DFT results

| Formula | Symmetry | Case | Functional | Remark | Result |
|---|---|---|---|---|---|
| amorphous InGaZnO4 with a low mass density of 5.24 g cm⁻³ | - | O atom (bonded to 2 Ga and 1 Zn; 3.31 Å from the defect) at an O vacancy (charge 0; the missing O was bonded to 2 In and 1 Zn; nearest metals In at 1.6 Å, In at 1.7 Å, Zn at 2.2 Å, Ga at 3.2 Å and Zn at 3.3 Å) | DFT (r2SCAN) | not checked against measurements; a learned potential made the glass; with the core hole its sign may differ | ΔE_B(O 1s, initial state) with respect to the pristine-film O average 0.15 eV; initial-state chemical shift of the O 1s XPS binding energy from the same atom's defect-free value 0.12 eV |
| wurtzite ZnO | P63mc | Sn on Zn's site, charge +1, spin 1/2, about C3v symmetry, nucleus: Zn with 4 O at 1.95 to 2.04 Å, 3.31 Å from the atom with the most spin, mean of 3 alike | PBEsol on HSE06 geometries | probably depends on the cell's size; the isotropic part lacks core polarization | isotropic part of the zinc-67 hyperfine coupling 13.7 MHz; b(⁶⁷Zn) (hyperfine convention A∥ = a + 2b) 0.19 MHz |
| Si dangling-bond defect of the N_2O≡Si type near the interface of Si2N2O on Si(001) | - | 3.4 Å into the amorphous Si2N2O from interface 2, total charge 0, reaction: Si-H + H′2 → Si-H′ + HH′ | HSE06 + transition-state theory with a kT/h prefactor | one path at one site in one model; not checked against measurements | log10(k_f/s⁻¹) with zero-point energy correction at 125 °C -18.0; log10(k_f/s⁻¹) with zero-point energy correction at 400 °C -5.1; log10 of the reverse-reaction rate per second with zero-point vibrational energy correction, 125 °C -18.0; log10 of the reverse-reaction rate per second with zero-point vibrational energy correction, 400 °C -5.2 |
| *CH3NCH2 → *CH3NCH + *H on the Si/Ti-terminated Ti5Si3(0001) facet | - | - | harmonic transition-state theory on rev-vdW-DF2 | this method missed its lab check on barriers; the program warned about an electronic state | log10 of the forward rate constant in s⁻¹ at 200 °C 9.9; log10 of the forward rate constant in s⁻¹ at 300 °C 10.5; log10 of the forward rate constant in s⁻¹ at 400 °C 10.9; log10 of the reverse rate coefficient in s⁻¹ per surface site at 300 °C, for unit coverages of the reacting species -3.8; reactive sticking coefficient at 300 °C (log10) 0.0 |
| Ag_Rh defect 2.2 Å below the Rh(111) surface | - | - | r²SCAN+rVV10 on rescaled rev-vdW-DF2 geometries | the same calculation in rev-vdW-DF2 missed its lab check on pure metals; the slab may have a lower magnetic state | substitutional energy of Ag at the Rh site (μ_Ag and μ_Rh from the pure solids) 1.14 eV; seg. energy (ref. like site at depth 4.3 Å, negative favors this site) -0.10 eV |
| a free-standing (101) film of 8 cation layers cut from polar orthorhombic (Pca21) HfO2 | - | polar axis c, with 3 HCl taken up on each face per 36 Å² cell, faces named by its polarization as cut | one-shot HSE06 on r²SCAN+rVV10 orbitals and geometries | not checked against measurements | parent-crystal ΔE vs. bulk monoclinic (P21/c) 71.9 meV per cation |
| m-ZrO2 (-101) slab in vacuum (P21/c, 8 cation layers) | - | +1.5% in-plane biaxial strain, unpassivated | one-shot HSE06 on r²SCAN+rVV10 orbitals and geometries | not checked against measurements | surface energy σ (mean of both faces, relative to the equally strained crystal) 1.3 J/m^2; energy above the unstrained bulk P21/c phase 391.6 meV per cation; parent-crystal energy at the film's strain, referenced to the bulk monoclinic P21/c phase at zero strain 25.8 meV per cation |
| bare Mo(110) | - | tetrakis(dimethylamido)hafnium adsorbed on a full inhibitor layer of butylphosphonic acid (bound by BuPO3H2 → PC4H10O3* + ½ H2; 5.9 per nm²), less one molecule per cell,, 1.54 nm² cell, gas at 10 Pa | transition-state theory on r²SCAN+rVV10 | not checked against measurements; the reference layer relaxed to a lower form; with estimated vibrations | log10 of the equilibrium fractional coverage by the intact molecule at 250 °C, ignoring reactions -10.0 |
| non-crystalline Al2O3 with 7.2 surface OH groups per square nanometer | - | reaction O-H* + MoO2Cl2 → O-MoO2Cl* + HCl at a full inhibitor layer of methanesulfonic acid (bound by MeSO3H + OH* → CH3SO3* + H2O; 3.6 per nm²), less one molecule per cell,, in-plane cell area 1.11 nm², pressure of the gas 10 Pa | transition-state theory on rev-vdW-DF2//r²SCAN+rVV10 | not checked against measurements; one patch of a glass that a learned potential made; the slab has a lower form; with estimated vibrations | activation energy of the reaction from the adsorbed state, from the local Arrhenius slope at 400 °C 1.28 eV; log10 of the surface reaction rate constant relative to the adsorbed state, k in s⁻¹, T = 400 °C 3.6; log10 of the reaction probability at 400 °C -6.2 |
| interstitial O in amorphous In-Ga-O with an In/Ga atomic ratio of 1/5 | - | where at net charge 0 the defect is a peroxide dumbbell, its two O ends bound to Ga at 1.97/2.01 Å and 1.92/2.02 Å respectively | DFT (r2SCAN) | a learned potential made the glass; not checked against measurements, and a related check on crystals missed; one site in one model | (0/2−) transition level above the valence band 0.85 eV |
| *CNC(CH3)NCHO + *O → *CNC(CH3)NCO + *OH on Ir(111) | - | - | harmonic transition-state theory on optB88-vdW//rev-vdW-DF2 | the same calculation in rev-vdW-DF2 missed its lab check on barriers | log10 of the site-normalized forward rate constant in s⁻¹ at unit coverages, 200 °C -7.9; log10 of the site-normalized forward rate constant in s⁻¹ at unit coverages, 300 °C -4.0; log10 of the site-normalized forward rate constant in s⁻¹ at unit coverages, 400 °C -1.2; log10 of the reverse rate coefficient in s⁻¹ per surface site at 300 °C, for unit coverages of the reacting species -4.5 |
| substitutional N on the O site in amorphous Ga-Zn-O (Ga:Zn = 5:1) | - | O site, pre-defect bonds to Ga of 1.83/1.86/1.93 Å, E_F = E_C, vs. ½N2 and ½O2 | DFT (r2SCAN) | a learned potential made the glass; not checked against measurements, and a related check on crystals missed; one site in one model; includes a lasting rearrangement of the glass | charged-state formation energy (q = -1) 3.25 eV |